## amorphous SiCN:H with a hydrogen content of 39 at.% (simulation cell Si₃₆N₂₂C₂₈H₅₄), reaction Si-CH3 + HBr → Si-Br + CH4 of one molecule with one Si-CH3 bond, one representative site, d(Si–C) = 1.86 Å, attacked Si bound to 2 N + 2 C, leaving C to 3 H + 1 Si, ∠Si–C–X = 110°, 110°, 113°
rev-vdW-DF2 on r2SCAN+rVV10 geometries results
remark: barely checked against measurements; the glass is a bond-switching model; probably about 0.2 eV too low, to judge by coupled cluster on molecules; the highest of 2 saddles
transition-state energy (relative to the free gas and the empty glass): 0.98 eV
activation barrier (from the molecule's lowest state beside the bond): 1.07 eV

## gaseous CoOCl⁺, quartet, cation of: chlorooxocobalt
r2SCAN-D4//ωB97X-D3(BJ) results
remark: the doublet is spin-contaminated, so the true gap may differ much; a ground state's spin is unsure
electronic energy of the doublet relative to the quartet: 0.98 eV

## zinc-blende AlSb, Zn_Al center, defects of charge -1 at 1×10²⁰ cm⁻³, 300 K, single-mode relaxation time approximation, no scattering by free electrons or holes
HSE06 (partly with r2SCAN force constants) + T-matrix and Boltzmann transport results
remark: the same calculation in r2SCAN missed its lab check on dopants that give free carriers; the defect's scattering is probably a little low
phonon frequency (below which 50% of the heat is carried): 1.5 THz
phonon mean free path (below which 50% of the heat is carried): 300 nm

## bare (110)-oriented molybdenum surface, O atom (bonded to C, and to 2 Mo of the surface) of intact adsorbed CF3COOH, coverage = 0.89/nm2
RPBE ΔSCF on r2SCAN+rVV10 geometries results
remark: its lab check passed, but had no case like this
core-level O 1s binding energy (from the Fermi level, calibrated to one measured line): 531.43 eV

## AlN [F4̄3m, cubic], antiphase boundary on (112), rigidly shifted along the boundary plane from the ideal structure, averaged over two inequivalent boundaries
HSE06 on r2SCAN geometries results
remark: not checked against measurements; the two boundaries charge each other, so it depends on their spacing
fault energy: 6505 mJ/m²

## reaction Al(iPr-amd)Cl* → AlCl* + iPr-amd* on Al-terminated θ-CuAl2(001), iPr-amd: N,N'-diisopropylacetamidinate
optB88-vdW//rev-vdW-DF2 results
remark: this method puts whole depositions too far uphill
reaction energy (each species adsorbed separately): 0.41 eV

## clean GaP(001)-2×4 with mixed dimers, neutral C atom on P's site, 2.36 nm² cell
r2SCAN+rVV10 results
remark: this method missed its lab check; includes a rearrangement of the surface
segregation energy from the seventh atomic layer to the top atomic layer (negative if favourable): 0.63 eV

## aqueous complexation reaction [Mn(H₂O)₆]2+ + C₃H₄N₂ = [Mn(C₃H₄N₂)(H₂O)₅]2+ + H₂O, ligand, in any protonation state: pyrazole
ωB97M-V/C-PCM//B3LYP-D4 with no outer waters results
remark: the same calculation in ωB97M-V/SMD missed its lab check
log10 of the binding constant at 25 °C: 2.7

## one tin atom on free-standing monolayer 1H-MoSe₂ with a vacancy of one molybdenum and all its six selenium neighbours
rev-vdW-DF2 on r2SCAN+rVV10 geometries results
remark: the same calculation in r2SCAN+rVV10 missed its lab check; the empty opening is metastable
binding energy (at its deepest site, against the free atom, positive if bound): 6.76 eV
energy relative to an adatom on the pristine sheet (at its deepest site): -5.65 eV

## OH-terminated amorphous Ta₂O₅ (4.7 OH nm⁻²), reaction RuCpEt(CO)2 → Ru(C5H5)Et(CO)* + CO (RuCpEt(CO)2 = dicarbonyl(cyclopentadienyl)(ethyl)ruthenium), 1.27 nm² supercell, gas pressure 10 Pa
transition-state theory on ωB97M-V//r2SCAN+rVV10 results
remark: r2SCAN+rVV10 missed its lab check on sticking probabilities; one patch of a glass that a learned potential made; the saddle may be that of another motion; the slab has a lower form; with estimated vibrations
log10 of the rate constant of the reaction from the adsorbed state in s⁻¹ (250 °C): -4.2

## CuAl [C2/m], randomly placed Al vacancies, 3.0 per 100 lattice sites, or 6% of the Al sites, atoms at rest, averaged over directions
r2SCAN + Kubo-Greenwood on PBEsol geometries results
remark: not checked against measurements
residual resistivity: 24.5 μΩ cm
residual resistivity per defect concentration: 8.2 μΩ cm per % of sites

## dissociative ionization of gaseous TaF₄(OH) into TaF₃(OH) + F⁺ + 2 e⁻ by electron impact
r2SCAN-D4//ωB97X-D3(BJ) results
remark: not checked against measurements
thermochemical threshold energy at 0 K: 23.64 eV

## zinc-blende Si₀.₅Ge₀.₅ [F4̄3m, cubic], Cᵢ center, an ordered alloy, charge -1, spin 1/2, about Cs symmetry, nucleus: Si with 1 C at 1.78 Å and 3 Ge at 2.37 to 2.49 Å, 3.07 Å from the atom with the most spin
DD-PBE0 on HSE06 geometries results
net spin on the atom (in its Voronoi cell): 0.017 electrons

## bare a-InGaZnO₄ surface, C atom (bonded to 3 H and Si; one of 2 alike) of intact adsorbed SiMe2(NMe2)2, coverage = 0.86/nm2
r2SCAN+rVV10 results
remark: one small patch, and a learned potential made the glass
bond length C-H: 1.09 Å
bond length C-Si: 1.85 Å
height above the adsorbate-free surface's top heavy atom: 1.0 Å

## cleavage of the CO–OH bond in gas-phase HOCO, parent molecule: hydroxyformyl radical
ωB97M-V//ωB97X-D3(BJ) results
remark: not checked against measurements
bond dissociation energy at 0 K: 1.01 eV

## cubic InP [F4̄3m, cubic], Clᵢ migration, path: the lowest for long-range travel, charge +1
DFT-r2SCAN results
migration barrier: 1.11 eV

## CHC* → CH* + C* on Hf/N-terminated HfN(100)
optB88-vdW//rev-vdW-DF2 results
remark: not checked against measurements; the program warned about an electronic state
reaction energy (each species adsorbed separately): 1.77 eV

## bare Ru(0001), one impact of a neutral 35 eV Ar atom, incident along the normal, aimed at a point 0.1 Å from the middle of the widest gap between the top atoms, on a line that passes 1.46 Å from Ru at the top and 1.58 Å from Ru at the top, slab at 0 K, depths below the host's highest atom, negative above it
r2SCAN molecular dynamics results
remark: one trajectory, not a mean
depth of the projectile (at 41 fs): 0.04 Å
depth of the projectile (at 107.2 fs): -0.74 Å
depth of the projectile (at 129.7 fs): -1.40 Å
depth of the projectile (at 150.2 fs): -2.05 Å
depth of the projectile (at 189.5 fs): -3.35 Å

## ordered Hf₀.₅Zr₀.₅O₂ [Pc, monoclinic], Si_Hf-V_O complex, -2 charge state, polar o-phase, Hf and Zr ordered on alternate (001) planes, O site with O–Hf = 2.04–2.13 Å (×2) and O–Zr = 2.17 Å (×1)
DFT-r2SCAN results
remark: such values missed their lab check, which had only other elements; the frozen core may make Hf's shifts 10 to 20% too large
initial-state Hf 4f binding-energy shift from the perfect crystal (one atom 2.8 Å from the defect's centre): -0.33 eV
initial-state Hf 4f binding-energy shift from the perfect crystal (one atom 4.0 Å from the defect's centre): -0.54 eV
initial-state Hf 4f binding-energy shift from the perfect crystal (one atom 4.4 Å from the defect's centre): -0.49 eV

## thermal atomic layer deposition of Al₃Ta from TaBr₅, followed by AlI₃ and then H₂, on the Al-terminated Al₃Ta(110) surface, doses: 10 Pa for 2 s then 100 Pa for 10 s then 100 Pa for 10 s, with 5 s purges
a mean-field microkinetic model on optB88-vdW//rev-vdW-DF2 (worse than guessing on published processes) results
remark: this model missed its lab check; saturation is unsure, as dense layers rebuild the surface; no growth of Al3Ta; that may be false, as this functional puts deposition too far uphill; not yet steady
net Al growth per cycle (100 °C): -0.0089 atoms/nm²
net Ta growth per cycle (100 °C): 0.0091 atoms/nm²

## a 6-atom Mo cluster on Ta(110), lowest form found, unreacted with the surface
RPBE results
remark: the same calculation in r2SCAN+rVV10 missed its lab check
binding energy per atom against isolated adatoms (positive if bound): 0.49 eV
energy to detach one atom as an isolated adatom: 0.76 eV
energy per atom relative to the bulk metal: 0.46 eV
binding energy per atom against free atoms (positive if bound): 5.19 eV
energy to split into adsorbed clusters of 4 and 2 atoms: 0.75 eV
energy to split into adsorbed clusters of 3 and 3 atoms: 1.03 eV

## alpha-Ga2O3 [R-3c], As on Ga's site, charge +2, no free-carrier scattering, 1e20 defects/cm³, averaged over directions
HSE06 (partly with r2SCAN force constants) + T-matrix and Boltzmann transport results
remark: the same calculation in r2SCAN missed its lab check on dopants that give free carriers; the defect's scattering is probably a little low
reduction of the lattice thermal conductivity at 300 K: 5.9 %
added thermal resistivity at 300 K: 4.3 m K/kW

## subsurface interstitial N under the Si-terminated hexagonal MoSi2(10-11) surface, N in its lowest-energy position at depths up to 2.15 Å, 1.4 atoms nm⁻²
rev-vdW-DF2 results
largest displacement of a host atom: 1.07 Å
strain energy of the host lattice: 1.25 eV

## non-crystalline In–Ga–Zn oxide with [In]:[Ga]:[Zn] = 3:1:2, O atom (of a hydroxyl; neighbours In at 2.11 Å (which has 5 O), In at 2.14 Å (6 O); H at 0.988 Å; 0.99 Å from the defect) at interstitial H (charge +1; as a hydroxyl; nearest metals In at 2.4 Å, In at 2.6 Å, In at 2.8 Å, In at 2.9 Å and In at 3.4 Å), broadening width 1 eV, energies corrected to reproduce the experimental peak in ZnO
r2SCAN with half a core hole results
remark: not checked against measurements; a learned potential made the glass
peak cross-section of the O K-edge absorption (1st of 3 peaks): 0.74 Mb
peak cross-section of the O K-edge absorption (2nd of 3 peaks): 1.22 Mb
peak cross-section of the O K-edge absorption (3rd of 3 peaks): 1.01 Mb